Simulation summary

amorphous InGaO_x (In/Ga = 1/5), O atom (of a hydroxyl; neighbours Ga at 1.91 Å (which has 4 O), Ga at 2.03 Å (5 O); H at 1.005 Å; 1.0 Å from the defect) at interstitial H (charge -1; as a hydroxyl; nearest metals Ga at 2.5 Å, Ga at 2.5 Å, Ga at 2.6 Å, Ga at 2.6 Å and Ga at 2.9 Å) | HSE06 ΔSCF on r²SCAN geometries (remark: a learned potential made the glass; metals trap two of the electrons, and in HSE06 such forms are almost never as stable as charge +1; includes a lasting rearrangement of the glass; without the cell's charged background, about 0.2 eV higher per unit of positive charge) | O 1s core-level binding energy shift relative to the O average in the defect-free film 1.20 eV
α-phase Al2O3(0001) surface after hydroxylation, with an areal density of bridging OH of 15.3 nm⁻², reaction O-H* + Sb(NMe2)3 → O-Sb(NMe2)2* + HNMe2 (first ligand exchange), 1.37 nm² supercell | rev-vdW-DF2//r²SCAN+rVV10 (remark: not checked against measurements) | reactant adsorption energy (negative if bound) -0.74 eV | reaction energy ΔE, separated reactants → separated products -0.87 eV | E(separated products, best site found) − E(separated reactants) -1.00 eV | energy of reaction from isolated reactants to adsorbed products, before any product desorbs -0.50 eV
amorphous InGaO_x (In/Ga = 2/1), O atom (neighbours Ga at 1.84 Å (which has 4 O), Ga at 2.05 Å (5 O), In at 2.21 Å (6 O), In at 2.43 Å (6 O); 2.68 Å from the defect) at an O vacancy (charge 0; the missing O was bonded to 1 In and 2 Ga; nearest metals Ga at 1.5 Å, In at 2.1 Å, Ga at 2.1 Å, In at 3.0 Å and In at 3.5 Å), spectrum broadened by 1 eV, photon energies calibrated using the experimental ZnO peak | LAK with a full core hole on r²SCAN geometries (remark: not checked against measurements; a learned potential made the glass) | O K-edge absorption intensity at the top of peak 1 of 2 (as a cross section) 1.15 Mb | peak absorption cross section at the oxygen K edge (2nd peak out of 2) 0.65 Mb
excess chlorine atom in a-Mo2C, in one cell, at the highest saddle of the easiest endless path, with nearby atoms Mo 2.22, Mo 2.29, Mo 2.29, Mo 2.48, Mo 2.62 Å away, without zero-point energy | PBEsol on rescaled r²SCAN geometries (remark: not checked against measurements; a site's energy may be too low, if the glass itself settled; a most stable site has a host atom moved to another place, and a lower one may have been missed; an unconverged hop may be higher; for H in metallic glasses such barriers are mostly above the measured ones; a learned potential made the glass) | E_a,diff 4.41 eV
interstitial O near the interface of amorphous HfO2 on monolayer MoS2, 0.4 Å into the monolayer MoS2 from interface 1, bonded to 3 Hf at charge +1, bonded to 3 Hf at charge -2, Fermi level at the VBM of monolayer MoS2, against O2 molecules | HISS (remark: one site in one model; the defect moves or rebonds away from this site; its depth differs with its charge; not checked against measurements) | E_form(q = +1) -0.11 eV
amorphous GaZnO_x (Ga/Zn = 1/2), Ga atom (bonded to 4 O; 3.61 Å from the defect) at interstitial H (charge -1; as H on metal; nearest metals Zn at 1.7 Å, Zn at 1.8 Å, Zn at 1.9 Å, Zn at 2.6 Å and Zn at 3.3 Å) | r²SCAN (remark: such values missed their lab check; a learned potential made the glass; usually not the lowest form at this charge) | ⁷¹Ga quadrupolar coupling constant C_Q -3.9 MHz | electric field gradient asymmetry parameter 0.85
(100) surface of HfF4, ligand transfer F* + HBr → Br* + HF, which hands Br to a top Hf atom (originally bonded to 6 F), 1.52 nm² supercell | HSE06-D3(BJ)//r²SCAN+rVV10 (remark: not checked against measurements) | E(most strongly bound state found) − E(separated reactants) -0.73 eV | reaction energy from the deepest bound state found to the separated products 0.85 eV
bare Mo(110), C atom (in C10H9Ni; bonded to H, 2 C and Ni; one of 4 alike) of reacted NiCp2 (split into C10H9Ni (on Mo) and H (on Mo)), coverage 0.89 per nm² | RPBE ΔSCF on r²SCAN+rVV10 geometries (remark: its lab check passed, but had no case like this; other products may be lower) | E_B(C 1s) (E_F = 0, calibrated to one experimental line) 284.13 eV